[PBEsol on r²SCAN geometries] an extra Bi atom in amorphous Si3N4, charge +3, Fermi level at mid-gap, mean over cells' lowest sites (remark: not checked against measurements; a learned potential made the glass; the guest binds to a flaw of the glass in some cells): formation energy with μ_Bi = E(bulk Bi) = 4.36 eV, E_sol (ref. free Bi atom) = 1.46 eV
[DD-PBE0 on r²SCAN geometries] single added Cu atom in borophosphosilicate glass of composition B:P:Si = 3:2:14, q = +2 e, Fermi level in mid-gap, arithmetic mean over the global-minimum sites of the cells (remark: not checked against measurements; the glass is a bond-switching model): E_sol (ref. free Cu atom) = -1.30 eV
[RPBE on rescaled r²SCAN geometries] orthorhombic nickel monosilicide (No. 62), F bound to the Si vacancy, F uptake from HF with H2 evolution, at a site bordered by 3 Ni, counting the cost of creating the vacancy by moving one Si to its elemental phase (remark: not checked against measurements): E_sol (no ZPE) = 2.93 eV, solution energy with zero-point vibrational energy (ZPVE) evaluated at the r2SCAN level = 2.87 eV
[PBEsol on r²SCAN geometries] orthorhombic molybdenum mononitride (No. 62), Ti_{Mo} defect, rich limits from the elemental reference phases or the onset of spontaneous vacancy formation, neglecting secondary compound phases (remark: not checked against measurements; the perfect host can distort, which makes this less sure): Ti impurity formation energy in the Mo-rich limit, referenced to bulk Ti = -2.41 eV, Ti impurity formation energy in the N-rich limit, referenced to bulk Ti = -3.48 eV
[r²SCAN+rVV10 on rescaled r²SCAN geometries] cubic metallic rhodium (No. 225), H_{i} defect, most stable position, H coordination: 6 Rh, H source: H2(g): E_sol (no ZPE) = 0.24 eV, solution energy with zero-point vibrational energy (ZPVE) evaluated at the r2SCAN level = 0.22 eV
[RPBE on r²SCAN geometries] cubic titanium monocarbide (No. 225), Ru_{C} defect (remark: not checked against measurements): heat of solution of ruthenium (references: bulk Ru, diamond-phase carbon) = 5.62 eV
[r²SCAN+rVV10 on rescaled r²SCAN geometries] trigonal tantalum heminitride (No. 162), H bound to the N vacancy, lowest-energy N site, H coordinated by 6 Ta, vacancy formation energy included, H referenced to H2 gas and N to the pure element (remark: not checked against measurements): E_sol (no ZPE) = 3.07 eV, solution energy with zero-point vibrational energy (ZPVE) evaluated at the r2SCAN level = 3.08 eV
[RPBE on r²SCAN geometries] cubic titanium mononitride (No. 225), Cu_{Ti} defect (remark: not checked against measurements): heat of solution of copper (references: bulk Cu and bulk Ti) = 4.42 eV
[optB86b-vdW on r²SCAN geometries] hexagonal titanium diboride (No. 191), W_{Ti} defect (remark: not checked against measurements; may not be converged with the cell's size): heat of solution of tungsten (references: bulk W and bulk Ti) = 2.11 eV
[PBE0-D3(BJ) on r²SCAN+rVV10 geometries] Si30C10O55H30 model of organosilicate glass (SiCOH) with a methyl-to-silicon ratio of 1:3, one NH3 molecule, most favorable site in one cell, center to nearest glass atom 2.28 Å before insertion, shortest contact after insertion 2.06 Å for N–Si (remark: not checked against measurements; the glass is a bond-switching model): E_sol (vs. free gas, < 0 if bound) = -0.50 eV
[PBEsol on r²SCAN geometries] added Mg atom in a-Cu50Ta50, relaxed from the largest voids, site-averaged (remark: not checked against measurements; a learned potential made the glass): formation energy with μ_Mg = E(bulk Mg) = 0.85 eV, E_sol at the TS of the minimum-barrier hop (vs. bulk Mg) = 2.24 eV
[RPBE on r²SCAN geometries] cubic tantalum monocarbide (No. 225), Au_{C} defect, rich limits from the elemental reference phases or the onset of spontaneous vacancy formation, neglecting secondary compound phases (remark: not checked against measurements): Au impurity formation energy in the Ta-rich limit, referenced to bulk Au = 4.97 eV, Au impurity formation energy in the C-rich limit, referenced to bulk Au = 5.39 eV
[PBEsol on rescaled r²SCAN geometries] cubic wolfram (No. 229), I_{i} defect, most stable configuration, 9 W neighboring I, off-lattice host W, I chemical potential from HI (reactant) and H2 (product) (remark: not checked against measurements; the small cell strains the interstitial, raising its energy): E_sol (no ZPE) = 13.84 eV, solution energy with zero-point vibrational energy (ZPVE) evaluated at the r2SCAN level = 13.88 eV
[r2SCAN] cubic cobalt monosilicide (No. 198), C_{i} defect, energetically preferred site, surrounded by 2 Si and 3 Co, C chemical potential from diamond (remark: not checked against measurements): E_sol (no ZPE) = 4.41 eV
[r2SCAN] added Rh atom in a-Ni50Zr50, relaxed from the largest voids, site-averaged (remark: not checked against measurements; a learned potential made the glass): formation energy with μ_Rh = E(bulk Rh) = -1.12 eV, E_sol at the TS of the minimum-barrier hop (vs. bulk Rh) = -0.27 eV
[r²SCAN on r²SCAN+rVV10 geometries] amorphous Si2N2O, one H2O molecule, at one cell's lowest site, centred 2.35 Å from the nearest atom of the undisturbed glass, closest contact H to O 1.79 Å (remark: not checked against measurements; a learned potential made the glass; for the intact gas, which may also react with the glass): E_sol (vs. free gas, < 0 if bound) = -0.18 eV
[PBE0-D3(BJ) on r²SCAN+rVV10 geometries] a-SiOCN (11 at.% H, Si40O40N18C10H14 supercell), one Cl2 molecule, most favorable site in one cell, center to nearest glass atom 2.9 Å before insertion, shortest contact after insertion 2.62 Å for Cl–N (remark: not checked against measurements; the glass is a bond-switching model; for the intact gas, which may also react with the glass): E_sol (vs. free gas, < 0 if bound) = -0.73 eV
[r2SCAN] interstitial Ga in a-SiCN:H with 21 at.% H, q = 0, average of the lowest-energy sites of the cells (remark: not checked against measurements; the glass is a bond-switching model; the guest binds to a flaw of the glass in some cells; the glass settled further in some cells): formation energy with μ_Ga = E(bulk Ga) = 0.03 eV, E_sol (ref. free Ga atom) = -2.81 eV
[r²SCAN on r²SCAN+rVV10 geometries] SiO2 glass with six Si atoms per OH group (represented by Si36O75H6), one triplet O2 molecule, most favorable site in one cell, center to nearest glass atom 3.2 Å before insertion, shortest contact after insertion 3.13 Å for O–O (remark: not checked against measurements; the glass is a bond-switching model; the search can miss sites where the gas takes an electron or reacts): E_sol (vs. free gas, < 0 if bound) = -0.13 eV
[PBE0-D3(BJ) on r²SCAN+rVV10 geometries] OSG (SiCOH) with a Si-CH2-Si to Si-O-Si ratio of 1:3 (Si32C16O48H32 cell), one CH4 molecule, most favorable site in one cell, center to nearest glass atom 2.69 Å before insertion, shortest contact after insertion 2.36 Å for H–H (remark: not checked against measurements; the glass is a bond-switching model): E_sol (vs. free gas, < 0 if bound) = -0.36 eV
[PBE0-D3(BJ) on r²SCAN+rVV10 geometries] a-SiO2 with a low mass density, one HCl molecule, most favorable site in one cell, center to nearest glass atom 3.22 Å before insertion, shortest contact after insertion 1.97 Å for H–O (remark: not checked against measurements; the glass is a bond-switching model): E_sol (vs. free gas, < 0 if bound) = -0.45 eV
[rev-vdW-DF2 on r²SCAN+rVV10 geometries] porous organosilicate glass (SiCOH) with a CH3:Si ratio of 2:3 (Si27C18O45H54 model), one Cl2 molecule, most favorable site in one cell, center to nearest glass atom 3.2 Å before insertion, shortest contact after insertion 2.79 Å for Cl–H (remark: not checked against measurements; the glass is a bond-switching model; for the intact gas, which may also react with the glass): E_sol (vs. free gas, < 0 if bound) = -0.47 eV
[RPBE on rescaled r²SCAN geometries] CoAl (Pm-3m), S trapped at a vacancy of Al, S next to 8 Co and 6 Al, including the vacancy's formation, S taken from H2S with release of H2, removed Al referred to the pure element (remark: not checked against measurements; run without spin, though r2SCAN would give the crystal moments): E_sol (no ZPE) = 3.28 eV, solution energy with zero-point vibrational energy (ZPVE) evaluated at the r2SCAN level = 3.19 eV
[r2SCAN] added Al atom in a-SrTiO3, q = +3 e, Fermi level in mid-gap, arithmetic mean over the global-minimum sites of the cells (remark: not checked against measurements; a learned potential made the glass): formation energy with μ_Al = E(bulk Al) = -4.26 eV, E_sol (ref. free Al atom) = -7.85 eV
[PBEsol on r²SCAN geometries] tetragonal moly disilicide (No. 139), Au_{Si} defect, rich limits from the elemental reference phases or the onset of spontaneous vacancy formation, neglecting secondary compound phases (remark: not checked against measurements; may not be converged with the cell's size): Au impurity formation energy in the Mo-rich limit, referenced to bulk Au = 1.83 eV, Au impurity formation energy in the Si-rich limit, referenced to bulk Au = 2.73 eV
[DD-PBE0 on r²SCAN geometries] an extra Bi atom in amorphous Al2O3, charge +1, Fermi level at mid-gap, mean over cells' lowest sites (remark: not checked against measurements; a learned potential made the glass): E_sol (ref. free Bi atom) = 0.23 eV
[r2SCAN] tetragonal copper dialuminide (No. 140), Fe_{Cu} defect, rich limits from the elemental reference phases or the onset of spontaneous vacancy formation, neglecting secondary compound phases (remark: not checked against measurements): Fe impurity formation energy in the Cu-rich limit, referenced to bulk Fe = 0.27 eV, Fe impurity formation energy in the Al-rich limit, referenced to bulk Fe = -0.22 eV
[optB86b-vdW on r²SCAN geometries] cubic ruthenium monoaluminide (No. 221), Ge_{Ru} defect, rich limits from the elemental reference phases or the onset of spontaneous vacancy formation, neglecting secondary compound phases (remark: not checked against measurements): Ge impurity formation energy in the Ru-rich limit, referenced to bulk Ge = 0.88 eV, Ge impurity formation energy in the Al-rich limit, referenced to bulk Ge = -0.38 eV
[DD-PBE0 on r²SCAN geometries] interstitial Sb solute atom in organically modified silicate glass (SiCOH) with two methyl groups to every three Si, q = -1 e, Fermi level in mid-gap, arithmetic mean over the global-minimum sites of the cells (remark: not checked against measurements; the glass is a bond-switching model): E_sol (ref. free Sb atom) = 2.10 eV
[RPBE on r²SCAN geometries] WSi2 (I4/mmm), Cu on W's site, rich limits set by the pure elements or spontaneous vacancies, ignoring other compounds (remark: not checked against measurements; may not be converged with the cell's size): Cu impurity formation energy in the W-rich limit, referenced to bulk Cu = 2.72 eV, Cu impurity formation energy in the Si-rich limit, referenced to bulk Cu = 1.81 eV
[rev-vdW-DF2 on r²SCAN+rVV10 geometries] carbon-doped oxide (SiCOH) with one CH3 per Si (amorphous Si22C22O33H66 model), one Xe atom, most favorable site in one cell, center to nearest glass atom 1.34 Å before insertion, shortest contact after insertion 3.19 Å for Xe–H (remark: not checked against measurements; the glass is a bond-switching model): E_sol (vs. free gas, < 0 if bound) = -0.07 eV
[RPBE on rescaled r²SCAN geometries] cubic copper (No. 225), bound vacancy–fluorine pair, fluorine uptake from gaseous F2 at a site bordered by 12 Cu, counting the cost of creating the vacancy (remark: not checked against measurements; it has a very soft mode at the vacancy, so its vibrations are rough): solution energy with zero-point vibrational energy (ZPVE) evaluated at the r2SCAN level = -0.51 eV